Simulation summary

Q: What does r2SCAN ΔSCF on r2SCAN+rVV10 geometries give for a surface Ir atom (bonded to 9 Ir, and to N of the adsorbate; 1.1 Å below the adsorbate-free surface's top heavy atom) beside reacted N2O (split into N2 (on Ir) and O (on Ir)) on Ir(111)-(2×2)-O (θ = 1/4, fcc sites) (adsorption density 0.98 nm⁻²) (remark: other products may be lower)?
A: The Ir 4f7/2 binding energy (referenced to the Fermi level, calibrated to one measured line) is 60.71 eV, the ΔBE(Ir 4f7/2) vs. the substrate peak is -0.10 eV, the Ir 4f7/2 CLS in the initial-state approximation, relative to the substrate peak is -0.28 eV and the final-state contribution to the Ir 4f7/2 core-level shift relative to the substrate peak is 0.18 eV.